Calculated properties

Sc5Sb4Se (I4/m) was studied in LDA, where its mean density of states in a window of roughly ±0.2 eV centred on E_F equals 0.293 states/eV per atom.
Within rMS-RPBEl, Pt5NiPdSi2 (I-4m2) (+1% biaxial strain in the (001) plane, other dimensions held) is found to have a mean density of states in a window of roughly ±0.2 eV centred on E_F of 0.693 states/eV per atom.
AuVTe2 (R-3m) (at a pressure of 15 GPa) was studied in rSCAN, where its mean density of states in a window of roughly ±0.2 eV centred on E_F equals 0.397 states/eV per atom.
Within r2SCAN+rVV10, NCl (Fm-3m) is found to have a mean density of states in a window of roughly ±0.2 eV centred on E_F of 0.516 states/eV per atom, a mean carrier speed at the Fermi energy of 12.09 10⁵ m/s and a structural energy difference relative to the P-1 form of 2510 meV atom⁻¹.
UAsS (I4/mmm) was studied in PBEsol+SOC (remark: doubtful), where its mean density of states in a window of roughly ±0.2 eV centred on E_F equals 1.304 states/eV per atom, its maximum local spin moment equals 1.421 μ_B and its maximum absolute local orbital moment equals 1.825 μ_B. In experiments on UAsS (ZrSiS type, P4/nmm), the ordered moment is 1.2 μB (for U).
CaAu5Si2 (Immm) (+1% uniaxial strain along [010], other dimensions held) was studied in PBEsol, where its mean density of states in a window of roughly ±0.2 eV centred on E_F equals 0.323 states/eV per atom, its ΔE vs. the undeformed cell equals 1.304 meV atom⁻¹ and its uniaxial normal stress (compression negative) equals 2.246 GPa.
B1 yttrium monoselenide (at a pressure of 4.5 GPa) was studied in WC, where its mean density of states in a window of roughly ±0.2 eV centred on E_F equals 0.463 states/eV per atom and its mean carrier speed at the Fermi energy equals 8.920 10⁵ m/s.
rhombohedral barium bismuthate (R-3) ([0001], [11-20] shear strain component = +3.6%) was studied in PBEsol, where its mean density of states in a window of roughly ±0.2 eV centred on E_F equals 0.043 states/eV per atom and its τ equals 1.263 GPa.
Within HSE06, IrAl8 (I4/mmm) is found to have a mean density of states in a window of roughly ±0.2 eV centred on E_F of 0.380 states/eV per atom.
Within r²SCAN, molybdenum diphosphide (C2/m) (ε_[001] = -2.4%, uniaxial) is found to have a mean density of states in a window of roughly ±0.2 eV centred on E_F of 0.268 states/eV per atom, a ΔE vs. the undeformed cell of 8.508 meV atom⁻¹ and a uniaxial normal stress (compression negative) of -7.376 GPa.
CaMgAg2Au3 (C2) was studied in r²SCAN (remark: doubtful), where its mean density of states in a window of roughly ±0.2 eV centred on E_F equals 0.322 states/eV per atom.
Within MGGAC, Rh2Au (P-3m1) is found to have a mean density of states in a window of roughly ±0.2 eV centred on E_F of 1.189 states/eV per atom and a mean carrier speed at the Fermi energy of 3.811 10⁵ m/s.
MnP-type vanadium monosulfide was studied in r²SCAN, where its mean density of states in a window of roughly ±0.2 eV centred on E_F equals 0.874 states/eV per atom.
SrPdIn (P-62m) was studied in HSE06 (remark: doubtful), where its mean density of states in a window of roughly ±0.2 eV centred on E_F equals 0.444 states/eV per atom.
Within PBEsol, La4Pt3Zn (Pmm2) is found to have a mean density of states in a window of roughly ±0.2 eV centred on E_F of 0.821 states/eV per atom.
Within PBEsol, RhFe7 (Fm-3m) (remark: doubtful) is found to have a mean density of states in a window of roughly ±0.2 eV centred on E_F of 1.510 states/eV per atom and a spin polarization near the Fermi level of -9.75 %.
V2CrMn (Fm-3m) was studied in PBEsol+SOC, where its mean density of states in a window of roughly ±0.2 eV centred on E_F equals 0.640 states/eV per atom.
Within PBEsol, L12 TaCo3 (Pm-3m) is found to have a mean density of states in a window of roughly ±0.2 eV centred on E_F of 0.978 states/eV per atom, a mean carrier speed at the Fermi energy of 2.591 10⁵ m/s, a Hill shear modulus of 150.8 GPa, an isotropic Young's modulus in the Voigt–Reuss–Hill (VRH) scheme of 382.4 GPa, an elastic stiffness c11 of 414.9 GPa and an elastic stiffness c12 of 204.3 GPa.
Within PBEsol, InAlAsSb (P2_1/m) (at the lattice parameters of InAlPSb) is found to have a mean density of states in a window of roughly ±0.2 eV centred on E_F of 0.353 states/eV per atom.
PdCu2Sn4 (C2/m) was studied in PBEsol, where its mean density of states in a window of roughly ±0.2 eV centred on E_F equals 0.347 states/eV per atom, its Hill shear modulus equals 32.83 GPa, its isotropic Young's modulus in the Voigt–Reuss–Hill (VRH) scheme equals 88.01 GPa, its ν_H equals 0.340, its isotropic aggregate V_P equals 3.977 km s⁻¹ and its aggregate shear-wave velocity V_S equals 1.956 km s⁻¹.
Within r²SCAN, ReMoPAs3 (Cm) is found to have a mean density of states in a window of roughly ±0.2 eV centred on E_F of 0.432 states/eV per atom.
Fe3Pt2 (P-3m1) was studied in r²SCAN, where its mean density of states in a window of roughly ±0.2 eV centred on E_F equals 0.644 states/eV per atom, its spin polarization near the Fermi level equals -58.71 % and its maximum local spin moment equals 3.278 μ_B.
Within LDA, Sc4BiSe3 (Pmmm) (ε_[010] = +2.4%, uniaxial) is found to have a mean density of states in a window of roughly ±0.2 eV centred on E_F of 0.599 states/eV per atom.
Within r²SCAN, FeCo8 (I4/mmm) (uniaxial strain ∥ [110]: +2%, transverse dimensions constant) is found to have a mean density of states in a window of roughly ±0.2 eV centred on E_F of 0.675 states/eV per atom, a spin polarization near the Fermi level of -62.11 % and a maximum local spin moment of 2.904 μ_B.
Cu2Al (Immm) was studied in HSE06, where its mean density of states in a window of roughly ±0.2 eV centred on E_F equals 0.176 states/eV per atom and its mean carrier speed at the Fermi energy equals 13.53 10⁵ m/s.
Within vdW-DF, Zr2S3Se (Fmm2) (at a pressure of 8 GPa) is found to have a mean density of states in a window of roughly ±0.2 eV centred on E_F of 0.424 states/eV per atom.
Sc2MoS (R-3m) was studied in PBEsol, where its mean density of states in a window of roughly ±0.2 eV centred on E_F equals 1.211 states/eV per atom, its mean carrier speed at the Fermi energy equals 2.154 10⁵ m/s, its spin polarization near the Fermi level equals -8.32 % and its maximum local spin moment equals 0.369 μ_B.
CuAgAs2N4 (I-4) was studied in MS2, where its mean density of states in a window of roughly ±0.2 eV centred on E_F equals 0.303 states/eV per atom.
Within r²SCAN, RhSn (C2/m) is found to have a mean density of states in a window of roughly ±0.2 eV centred on E_F of 0.243 states/eV per atom and a mean carrier speed at the Fermi energy of 4.855 10⁵ m/s.
MnFe5 (Amm2) was studied in BEEF-vdW, where its mean density of states in a window of roughly ±0.2 eV centred on E_F equals 1.207 states/eV per atom, its spin polarization near the Fermi level equals -1.26 % and its maximum local spin moment equals 0.418 μ_B.
Within HSE06, PdAl2 (Fm-3m) is found to have a mean density of states in a window of roughly ±0.2 eV centred on E_F of 0.328 states/eV per atom and a mean carrier speed at the Fermi energy of 12.46 10⁵ m/s.
MoPd (Pm-3m) was studied in MS2, where its mean density of states in a window of roughly ±0.2 eV centred on E_F equals 1.614 states/eV per atom and its mean carrier speed at the Fermi energy equals 3.514 10⁵ m/s.